DFT results

Crystal	Symmetry	Theory	Magnetization M [μ_B/atom]
Co$_{5}$Ni$_{2}$Pt	Pmmn, no. 59	DFT-r2SCAN	1.39
Rb$_{3}$Ag$_{2}$PuCl$_{9}$	C2/m, no. 12	r2SCAN+rVV10	0.00
MgCr$_{2}$HfS$_{6}$	R3, no. 146	DFT-r2SCAN	0.60
VCo2Pt2	Cmcm	DFT-r2SCAN	0.45
Rb$_{5}$Pa$_{3}$Te$_{8}$	R-3m, no. 166	r2SCAN+rVV10	0.00
V2AsN	P63/mmc	DFT-r2SCAN	0.00
WMnB2	Amm2	DFT-r2SCAN	0.00
LaFeRu	Imma, no. 74	DFT-r2SCAN	0.00
Ac2HgIO8	C2/m	DFT-r2SCAN	0.08
Ba8Ni2Cu	C2/m	DFT-r2SCAN	0.05
CrPtB	Cmcm, no. 63	DFT-r2SCAN	0.00
Ac2AlVO6	C2/m	r2SCAN+U	0.00
BaNi$_{2}$In	Cmcm, no. 63	DFT-r2SCAN	0.17
Cu2O(SeO4)	C2/m	r2SCAN+U	0.00
ordered Ba$_{0.5}$Sr$_{0.25}$Ca$_{0.25}$	P2/m, no. 10	DFT-r2SCAN	0.00
Ce$_{2}$RhSi$_{3}$	P6/mmm, no. 191	DFT-r2SCAN	0.21
RbAgFe$_{2}$Br$_{8}$	P-3, no. 147	r2SCAN+U+rVV10	0.00
Cs2PuCl6	P-3m1	r2SCAN+rVV10	0.44
Sr$_{2}$ZrOsO$_{6}$	C2/m, no. 12	DFT-r2SCAN	0.20
BaGa(PO$_{4}$)$_{2}$	C2/m, no. 12	DFT-r2SCAN	0.08
Cs$_{2}$NaVH$_{6}$	P-3m1, no. 164	DFT-r2SCAN	0.00
AmScSb	P4/nmm, no. 129	r2SCAN+rVV10	2.98
NiCoLa2C	No. 123	DFT-r2SCAN	0.00
UTiI$_{6}$	C2/m, no. 12	r2SCAN+U+rVV10	0.50